Calculated properties

When orthorhombic ZrTi$_2$Sb [Cmcm] is calculated with DFT (r2SCAN), the crystal density is 6.41 g/cm3, the energy relative to competing phases is -30 meV per atom, the atomisation energy per atom is 4.98 eV atom⁻¹ and the N(E$_F$) is 0.51 per eV per atom.

When CuIn5Se8 [P-42m] is calculated with DFT (r2SCAN), the crystal density is 5.34 g/cm3, the energy relative to competing phases is -2 meV per atom and the atomisation energy per atom is 3.23 eV atom⁻¹.

We ran r²SCAN+rVV10 on tetragonal TiTa$_6$Mo$_5$ [P4/mmm] and found that its crystal density is 13.47 g/cm3, its energy relative to competing phases is 33 meV per atom, its atomisation energy per atom is 7.22 eV atom⁻¹ and its N(E$_F$) is 0.99 per eV per atom.

When 1T-PdSe$_2$ is calculated with DFT (r2SCAN), the crystal density is 7.13 g/cm3, the energy relative to competing phases is 17 meV per atom, the atomisation energy per atom is 3.36 eV atom⁻¹ and the N(E$_F$) is 0.39 per eV per atom. When PdSe2 (distorted pyrite-type orthorhombic, Pbca) is measured, the density is 6.77 g/cm³.

We ran DFT (r2SCAN) on KLaSe2 [R-3m] and found that its crystal density is 4.30 g/cm3, its energy relative to competing phases is -123 meV per atom and its atomisation energy per atom is 4.57 eV atom⁻¹.

We ran DFT (r2SCAN) on rhombohedral PtAg$_4$ [R-3m] and found that its crystal density is 12.49 g/cm3, its energy relative to competing phases is 7 meV per atom, its atomisation energy per atom is 3.46 eV atom⁻¹ and its N(E$_F$) is 0.31 per eV per atom.

When cubic La$_3$CuCl$_3$ [Pm-3m] is calculated with r²SCAN+rVV10, the crystal density is 4.79 g/cm3, the energy relative to competing phases is 37 meV per atom, the atomisation energy per atom is 4.65 eV atom⁻¹ and the N(E$_F$) is 0.90 per eV per atom.

We ran DFT-PBEsol on SrCu2Si2 [I4/mmm] and found that its crystal density is 5.35 g/cm3, its energy relative to competing phases is -9 meV per atom and its N(E$_F$) is 0.32 per eV per atom.